## amorphous InGaZnO4 generated with a cooling rate of 3 K/ps, O atom (bonded to 1 In and 2 Ga; 3.29 Å from the defect) at an O vacancy holding one H (charge +1; as H on metal; the missing O was bonded to 2 In and 1 Ga; nearest metals Ga at 1.9 Å, In at 2.0 Å, In at 2.4 Å, Ga at 3.3 Å and Zn at 3.4 Å)
HSE06 on r²SCAN geometries results
remark: such values missed their lab check; a learned potential made the glass
C_Q (e²qQ/h) of ¹⁷O: 6.22 MHz